compound	space group	theory	B0 [GPa]	experiment
Co2PtV	No. 119	r2SCAN meta-GGA	211	-
Ca3FeO4	Pmmm	r2SCAN meta-GGA	118	-
C4CaLi2	No. 62	r2SCAN meta-GGA	51	-
YCuO3	Pnma	r2SCAN meta-GGA	140	-
NaRaP	P-62m	r2SCAN meta-GGA	33	-
Ti4MnCo3	Im-3m	r2SCAN meta-GGA	158	-
B5C2	No. 9	r2SCAN meta-GGA	257	-
NiFe2O4 (nickel ferrite)	No. 51	r²SCAN+U	191	NiFe2O4 (spinel, Fd-3m): bulk modulus = 182 GPa
CCrMg	No. 57	r2SCAN meta-GGA	129	-
CuFe2GeC2O4F12	Pmna	r²SCAN+rVV10	58	-
As2SSe2	No. 12	r²SCAN+rVV10	25	-
Ba2NiO6Th	No. 225	r2SCAN meta-GGA	149	-
Co3Pd4	No. 139	r2SCAN meta-GGA	186	-
BBe2LiO4	No. 31	r2SCAN meta-GGA	199	-
MnNb4S16Ta19	No. 6	DFT-LDA	144	-
K2O (potassium oxide)	No. 189	r2SCAN meta-GGA	35	-
Mo2Mn3Ge	P63/mmc	r2SCAN meta-GGA	173	-
GeTi	No. 62	DFT (PBEsol)	139	-
BaCu2S2	I41/amd	r2SCAN meta-GGA	42	-
GaMg2Mn3	No. 166	r2SCAN meta-GGA	60	-
V2CrC2	I4/mmm	r2SCAN meta-GGA	225	-
Ni2Th7N5	Cmmm	r2SCAN meta-GGA	144	-
Ge6Rh7Y4	No. 229	r2SCAN meta-GGA	144	-
L12 Pd3Sn	Pm-3m	r2SCAN meta-GGA	167	-
CrS	P63/mmc	r2SCAN meta-GGA	94	-
Ga3Ge2Li3Si	No. 115	r2SCAN meta-GGA	61	-
AlCoGeMgO6	No. 148	r2SCAN meta-GGA	230	-
Ni2PtO4	P2221	r²SCAN+U	178	-
AgAsCu2S4	No. 82	r²SCAN+rVV10	78	-
Ba3Ir2O9	No. 166	r2SCAN meta-GGA	104	-
BC8Rb	No. 6	r²SCAN+rVV10	103	-
AlMn3	No. 139	r2SCAN meta-GGA	100	-